Calculated properties

NiNbO4 (C2/m, monoclinic), (100) surface plane, 11.4 Å thick film; optPBE-vdW (remark: doubtful: it includes the strain energy of another functional's geometry); surface energy σ 1.52 J/m²
Sc2IrAg (Fm-3m, cubic), neutral point defect Ag_Sc, 32-atom cell, chemical potentials of the pure elements; MACE-MPA-0 (machine-learned potential); E_form 1.33 eV
Sr2Pd5Au5 (Pmmm, orthorhombic), point defect Ca_Sr (next to 6 Au and 12 Pd), 1 of 4 replaced; WC; DOS within ~0.4 eV of EF 0.470 states/eV per atom
CoCuSn4 (P4/mmm, tetragonal), (101) surface plane, 14.4 Å thick film; HSE06 hybrid DFT (remark: doubtful: the cells may be in different spin or electronic states, so their differences needn't come from the stated change); vacuum work function 4.34 eV
TiTa2Nb3Ge3 (R3); HSE06 hybrid DFT; DOS within ~0.4 eV of EF 0.384 states/eV per atom
A15 V3Co, point defect Bi_V, 1 of 24 replaced; MACE-MPA-0 (machine-learned potential); substitution energy 1.58 eV
ScCrAs2 (R-3m, rhombohedral), (11-20) surface plane, 5.6 Å thick film; mBEEF; net spin moment 0.82 μ_B/atom
InAlAsSb (R3m, rhombohedral), point defect Te_Sb (next to 1 Al and 3 In), 1 of 8 replaced; r²SCAN-L; computed largest gap near EF 0.315 eV; computed HOMO-LUMO gap 0.000 eV
Ba2TiTaO6 (Fm-3m), neutral Ta-on-Ti antisite, 40-atom cell, from the pure elements; r2SCAN meta-GGA (remark: doubtful); E_form 1.66 eV
dititanium carbide (I4_1/amd, tetragonal), point defect P_C, 1 of 8 replaced; MACE-MPA-0 (machine-learned potential); substitution energy 0.70 eV
Ti3CoIr2Rh3Al3 (Imm2); optB88-vdW (remark: doubtful: it includes the strain energy of another functional's geometry); ΔH_mix relative to TiIrRhAl (I-4m2) and TiCoRhAl (I-4m2) 6.384 meV per atom
AgAlSTe (I212121), Se substituting for Te, 1 in 8; PET-OMat-S (machine-learned potential); substitution energy -0.58 eV
ordered Ga0.5Al0.5As (P1, triclinic), neutral point defect Va_Al (site 2 of 3), 24-site supercell; r2SCAN meta-GGA; average outward relaxation of the first-neighbor shell around the defect -0.053 Å; maximum atomic displacement in the host lattice 0.095 Å
Sr2CaIn2As4 (C2/m, monoclinic), (010) surface plane, 8.5 Å thick film; HSE06 hybrid DFT (remark: doubtful: it includes the strain energy of another functional's geometry); surface energy σ 0.75 J/m²
calcium hexafluorotitanate (C2/m, monoclinic), (100) surface plane, 8.2 Å thick film; HSE06 hybrid DFT; computed E_gap 7.12 eV
V8GaC4 (P-1, triclinic); r2SCAN meta-GGA; DOS within ~0.4 eV of EF 0.645 states/eV per atom
PdAuSn6Sb2 (C2, monoclinic); HSE06 hybrid DFT (remark: doubtful); DOS within ~0.2 eV of EF 0.348 states/eV per atom
SnGe6Se2S3Te2 (Imm2, orthorhombic); r2SCAN meta-GGA; formation energy -0.12 eV per atom
NbVCo2 (P4/mmm), (110) surface, 7.8 Å film; N12; net spin moment 0.00 μ_B/atom
TiVSi4 (C2/m, monoclinic), (001) surface plane, 14.2 Å thick film; HSE06 hybrid DFT; computed E_gap 0.00 eV
NaTiAlTaO6 (R3); r2SCAN meta-GGA; hole eff. mass (directional harmonic avg.) 3.331 m0; max. atomic spin moment ms 0.557 μB
Hf2CrB6 (P6/mmm, hexagonal), (10-10) surface plane, 4.6 Å thick film; DFT (PBEsol); spin polarization ratio near the Fermi energy -3.12 %
cadmium cyanamide (R-3m, rhombohedral), point defect Hf_Cd, 1 of 8 replaced; r2SCAN meta-GGA (remark: doubtful); substitution energy -1.03 eV
PbMn2Br6, point defect I_Br (next to 3 Mn) in a sheet, 1 of 18 replaced; r2SCAN meta-GGA; net μ_spin per cell 30 μB; max. atomic spin moment ms 4.627 μB
MgIn2Bi (P4/mmm, tetragonal), neutral point defect Bi_In, 32-site supercell; DFT-LDA; DOS within ~0.4 eV of EF 0.432 states/eV per atom
antiperovskite Ca3SnO (Pm-3m), Bi substituting for Sn, 12.5% Bi; PBE0; net μ_spin per cell 3 μB; max. atomic spin moment ms 0.061 μB
brookite titanium dioxide (Pbca, orthorhombic), (010) surface plane, 9.2 Å thick film; r2SCAN meta-GGA; surface energy σ 1.16 J/m²; vs expt.: TiO2 (brookite, Pbca): mean surface energy = 1 J/m² (calorimetry)
Hf3Co2Cu (P4/mmm, tetragonal), (110) surface plane, 6.7 Å thick film; DFT (PBEsol); DOS within ~0.2 eV of EF 0.834 states/eV per atom
Mg3Y3CuSi2 (P-62m, hexagonal), neutral point defect Cu_Y, 27-site supercell; r2SCAN meta-GGA; DOS within ~0.4 eV of EF 0.315 states/eV per atom
Zr2Ti5N7 (R-3m, rhombohedral), point defect Pb_Ti (site 3 of 3), Pb doping level: 20%; DFT (PBEsol); DOS within ~0.4 eV of EF 0.292 states/eV per atom
La6SbTe3S2 (C2/m, monoclinic); PET-OMat-S (machine-learned potential); Hill-averaged shear modulus GH 27.83 GPa; Young's modulus (Voigt–Reuss–Hill average) 72.01 GPa; Poisson's ratio (Hill) 0.294; polycrystalline longitudinal sound velocity 3.918 km s⁻¹; S-wave velocity of the polycrystalline material 2.117 km s⁻¹; θD from the mean sound velocity 223.3 K
half-Heusler ZrNiBi, (110) surface plane, 6.6 Å thick film; r2SCAN meta-GGA; vacuum work function 3.99 eV